gaseous LaH2(OH)⁺, doublet, rearranged, cation of: dihydrido(hydroxo)lanthanum by ωB97X-D3(BJ) -> shortest La–H distance 2.554 Å, lanthanum–oxygen distance 2.071 Å